First-principles data

a-SiO2 (4.1 OH/nm²), band of the Si-O stretch of O bonded to Hf and Si (the higher in wavenumber of 2 such; one mode per cell) at the reacting site before the step O-H* + (O)2Hf(C5H5)(NMe2)* → (O)3Hf(C5H5)* + HNMe2 (earlier: HfCp(NMe2)3 binds at O-H and loses NMe2 as HNMe2, then the grafted group loses NMe2 as HNMe2 to another O-H), 1.5 nm² cell; PBEsol (remark: not checked against measurements; one small patch, and a learned potential made the glass); IR intensity per cell from the dynamic dipole normal to the surface: 360 km/mol